| Formula | System | Theory | Remark | E$_{th}$ (thermochemical, 0 K) [eV] |
|---|---|---|---|---|
| gas-phase ion-pair formation e⁻ + SiH3(dmae) → SiH3⁻ + dmae⁺ (rearranged) + e⁻ | dmae: 2-dimethylaminoethoxo | PBE0-D3(BJ)//ωB97X-D3(BJ) | not checked against measurements | 8.12 |
| the gas-phase ion-pair formation e⁻ + SbF3 → SbF2⁺ + F⁻ + e⁻ | - | r2SCAN-D4//ωB97X-D3(BJ) | not checked against measurements | 10.39 |
| gas-phase dissociative ionization e⁻ + TaCl4(dmae) → TaCl3(dmae)⁺ + Cl + 2 e⁻ | dmae: 2-dimethylaminoethoxo | r2SCAN-D4//ωB97X-D3(BJ) | not checked against measurements | 9.97 |
| gas-phase dissociative electron attachment e⁻ + MoCl2(PMe3)2 → MoCl(PMe3)2⁻ + Cl | - | B2GP-PLYP-D3(BJ)//ωB97X-D3(BJ) | not checked against measurements; a ground state's spin is unsure | 3.79 |
| VCl + Cl⁺ + 2e⁻ channel in the electron ionization of gas-phase VCl$_2$ | - | B2GP-PLYP-D3(BJ)//ωB97X-D3(BJ) | not checked against measurements | 17.68 |
| electron-induced heterolytic cleavage of an isolated C$_2$H$_6$ molecule into CH$_3$⁺ and CH$_3$⁻ ions | parent molecule: ethane | CCSD(T)//ωB97X-D3(BJ) | not checked against measurements | 13.53 |
| gas-phase electron-impact dissociative ionization e + SnH(OH)₃ → Sn(OH)₃⁺ + H + 2e | - | B2GP-PLYP-D3(BJ)//ωB97X-D3(BJ) | not checked against measurements | 11.01 |
| gas-phase dissociative ionization e⁻ + SiF2(OMe) → SiF2⁺ + OCH3 + 2 e⁻ | - | B2GP-PLYP-D3(BJ)//ωB97X-D3(BJ) | not checked against measurements | 13.55 |
| gas-phase ion-pair formation e⁻ + Sn(allyl)Me3 → Sn(allyl)Me2⁺ + CH3⁻ + e⁻ | - | ωB97M-V//ωB97X-D3(BJ) | not checked against measurements | 8.99 |
| electron-impact ion-pair formation from gas-phase Fe(O$_2$CH) giving Fe⁺ + O$_2$CH⁻ | - | PBE0-D3(BJ)//ωB97X-D3(BJ) | not checked against measurements; a ground state's spin is unsure | 8.08 |
| the gas-phase ion-pair formation e⁻ + ZnCl2(thf) → ZnCl2⁻ + THF⁺ + e⁻ | thf: tetrahydrofuran | r2SCAN-D4//ωB97X-D3(BJ) | not checked against measurements | 8.51 |
| the gas-phase ion-pair formation e⁻ + InMe(NEtMe) → InMe⁻ + NEtMe⁺ (rearranged) + e⁻ | - | PBE0-D3(BJ)//ωB97X-D3(BJ) | not checked against measurements | 6.08 |